DFT results

We ran r2SCAN+rVV10 with HSE06 band edges on a vacant S site in monoclinic BiInS₃ in P2₁/m (Wyckoff 2e, fractional coordinates (0.75, 0.25, 0.48), defect formation energy minimized over allowed chemical potentials) (remark: further charges may be stable) and found that its formation energy with Fermi level at valence band top (charge +2) is -1.09 eV, its formation energy with Fermi level at valence band top (charge +1) is 0.06 eV and its formation energy with Fermi level at valence band top (charge 0) is 0.88 eV.

When a vacant C site in hexagonal Al₃BC₃ in P6₃cm (6c site (0.33, 0, 0.02)) is calculated with DD-RSH-CAM (remark: further charges may be stable), the transition level above valence band (+2/+1) is 1.51 eV, the transition level below conduction band (+2/+1) is 1.41 eV, the transition level above valence band (+1/0) is 1.94 eV, the transition level below conduction band (+1/0) is 0.98 eV, the transition level above valence band (0/-1) is 2.69 eV and the transition level below conduction band (0/-1) is 0.22 eV.

When the (210) surface of cubic Y₃ZnN in Pm3̄m (top layer Y₂N, then YZn and, on the other side, top layer YZn, then Y₂N) is calculated with r2SCAN, the mean surface energy is 1.35 J/m² and the mean tensile surface stress averaged over directions is 1.1 N/m.

We ran r2SCAN with HSE06 band edges on interstitial Sc in orthorhombic LaScO3 in Pnma and found that its transition level above valence band (0/-1) is 5.54 eV and its transition level below conduction band (0/-1) is 0.31 eV.

We ran HSE06 on C17H11NdO11 in P-1 (remark: 4f levels left out) and found that its calculated layer band gap is 4.09 eV.

When N vacancy in LiBeN in P21/c is calculated with HSE06, the transition level above valence band (0/-1) is 3.75 eV and the transition level below conduction band (0/-1) is 0.15 eV.

When a Ru interstitial in rhombohedral Pb₂ZrTiO₆ in R3m is calculated with r2SCAN with HSE06 band edges (remark: further charges may be stable), the unpaired electrons (charge +2) is 0.00, the unpaired electrons (charge +1) is 1 and the unpaired electrons (charge 0) is 0.00.

We ran r2SCAN on the (11-20) surface of La11Mn3C18 in R-3 (ending in half a plane of La over 3 C) and found that its outer atoms move out from slab middle (La) is -0.11 Å.